According to PBEsol ΔSCF on HSE06 geometries, an O atom (bonded to 1 O at 1.42 Å and 2 In at 2.20 to 2.22 Å; 3.6 Å from the defect's centre; 3.1 Å into the amorphous In2O3 from the interface) at an In vacancy with added 3 H (charge +6; 3.0 Å into the amorphous In2O3 from the interface) in a stack of amorphous HfO2 on an amorphous In2O3 substrate (remark: atoms' shifts narrowly missed their lab check; one small model of the interface; includes a wider rearrangement of the stack; an unsure alignment) has a core-level O 1s binding-energy shift (relative to the mean line inside the amorphous In2O3 without the defect) of 2.62 eV, an initial-state part of the O 1s shift (relative to the mean line inside the amorphous In2O3 without the defect) of 2.29 eV and a final-state (screening) part of the O 1s shift (relative to the mean line inside the amorphous In2O3 without the defect) of 0.33 eV.

According to r2SCAN+rVV10, a single Ag adatom at a close-packed step of Al(100) (remark: this method missed its lab check on barriers) has a hopping barrier on the upper terrace of 0.619 eV, a hopping barrier along the step's foot of 0.408 eV, a barrier for descending the step by a hop, from its upper edge of 0.726 eV, a Ehrlich-Schwoebel barrier by a hop (descent saddle less terrace saddle) of 0.108 eV, a barrier for descending the step by exchange, from its upper edge of 0.714 eV and a Ehrlich-Schwoebel barrier by exchange (descent saddle less terrace saddle) of 0.095 eV.

At the DD-PBE0 on HSE06 geometries level, silicon-site vanadium complexed with a silicon vacancy defect in 4H-SiC (4H, charge -2, S = 1/2, hexagonal and quasi-cubic Si sites, approx. C1 symmetry) (remark: the ground state is unsure) shows a net spin on all the C atoms of 0.99 electrons, a net spin on all the Si atoms of 0.05 electrons and a net spin on all the V atoms of -0.04 electrons.

At the r2SCAN+rVV10 level, the reaction Al-O + H2 → Al-H + H-O of one molecule with one Al-O bond in Al2SiO5 in non-crystalline form (one site selected for a low-lying transition state and product, d(Al–O) = 1.7 Å, ∠Al–O–Al = 126°, attacked Al with 4 O neighbors, leaving O with 2 Al) (remark: this method missed its lab check on reaction energies; a learned potential made the glass; the search is unsure in glasses with a metal; the attacked bond doesn't fully break) shows a reaction energy (from the free gas and the empty glass, negative if favourable) of 0.26 eV.

According to RPBE//rev-vdW-DF2, the reaction CH3OH* → CH2OH* + H* on Ru(0001) precovered with 1.9 (MeCp) per nm² (1.59 nm² cell) has an activation barrier from the adsorbed reactant of 0.88 eV and a reverse activation barrier from the separately adsorbed products of 0.81 eV.

At the PBEsol ΔSCF on r2SCAN geometries level, La on Hf's site next to N on O's site in HfZrO4 (space group Pc) (polar orthorhombic phase, Hf and Zr in alternate (001) planes, charge 0, on the O site with 2 Hf at 2.12 to 2.24 Å and 2 Zr at 2.15 to 2.26 Å, atom: Hf with 6 O at 2.00 to 2.24 Å and 1 N at 2.14 Å, 2.1 Å from the defect) (remark: such values missed their lab check, which had only other elements; the frozen core may make Hf's shifts 10 to 20% too large) shows a core-level Hf 4f binding-energy shift (relative to the perfect crystal) of -0.28 eV.

According to PBE0-D4//rev-vdW-DF2, solid Gd(C12H22NO2)3 (C12H22NO2 has SMILES CCC(C=C([O-])C(C)(C)C)=NCCOC) (molecular solid in P-1, primitive cell of 2 formula units, assumed to pack like the corresponding neodymium compound) (remark: the same calculation in rev-vdW-DF2 missed its lab check on differences between like compounds; melting and decomposition are ignored; this method overstates metal-organics' vapor pressures, on average over tenfold) has a log10 of the vapor pressure in Pa (25 °C) of -5.8, a log10 of the vapor pressure in Pa (225 °C) of 4.3, a log10 of the vapor pressure in Pa (275 °C) of 5.6, a log10 of the vapor pressure in Pa (325 °C) of 6.8 and a sublimation temperature at a vapor pressure of 1 Torr of 435 K.

At the DD-PBE0 on HSE06 geometries level, a carbon–sulfur defect pair (C_O–S_O) in β-Ga2O3 (charge +1, spin 1/2, on the O site with 3 Ga at a mean 1.91 Å and the O site with 3 Ga at a mean 1.91 Å, about C1 symmetry, nucleus: S with 1 C at 1.75 Å and 2 Ga at 2.23 to 2.35 Å, part of the defect, 1.75 Å from the atom with the most spin) (remark: this charge is never the stable one) shows a quadrupole coupling eQVzz/h of ³³S of -22.4 MHz and a net spin on the atom (in its Voronoi cell) of 0.113 electrons.

According to HSE06 on r2SCAN geometries, a Ga atom (bonded to 4 O; 2.78 Å from the defect) at an O vacancy holding two H (charge 0; as two H on metals; the missing O was bonded to 1 In, 1 Ga and 1 Zn; nearest metals Zn at 2.1 Å, Ga at 2.2 Å, In at 2.6 Å, Ga at 2.8 Å and Zn at 3.1 Å) in amorphous 1:4:1 indium-gallium-zinc oxide (remark: such values missed their lab check; a learned potential made the glass; the sign means little, as η is near 1) has a quadrupole coupling C_Q of ⁷¹Ga of 13.3 MHz.

At the r2SCAN on r2SCAN+rVV10 geometries level, one N2 molecule in borosilicate glass with four B to 15 Si (modelled as Si30B8O72) (remark: not checked against measurements; the glass is a bond-switching model) shows a solution energy at the lowest site (from the free gas, negative if bound, median over 5 cells) of -0.10 eV.

At the HSE06 level, Pt on Si's site next to Se on Si's site in diamond cubic Si (space group Fd-3m) (net spin 0 μB at charge +2 and 1 μB at charge +1) (remark: such values missed their lab check) shows a relaxation energy (charge +2, from the geometry of charge +1) of 0.13 eV, a Huang Rhys factor (charge +2, from the geometry of charge +1) of 6.5, an effective phonon energy (charge +2, along the +2/+1 configuration coordinate) of 20 meV, a relaxation energy (charge +1, from the geometry of charge +2) of 0.13 eV, a Huang Rhys factor (charge +1, from the geometry of charge +2) of 6.4 and an effective phonon energy (charge +1, along the +2/+1 configuration coordinate) of 20 meV.

At the LDA on r2SCAN+rVV10 geometries level, the HfN/o-Hf0.5Zr0.5O2/HfN stack in short circuit ((001)-oriented Pca2_1 film, Hf-terminated (111) electrodes) (8 cation planes thick, ordered alloy, rock-salt HfN strained to fit the film, abrupt single-domain model, polarization counted from cubic fluorite, polarized from bottom to top, with one O moved from the film's outermost layer into the electrode at the bottom interface, one per 79 Å², neutral cell) (remark: the same calculation in r2SCAN+rVV10 missed its lab check; the electrode is strained by up to 5.3%; the film became distorted at an interface) shows an energy to move that O into the electrode of 6.55 eV.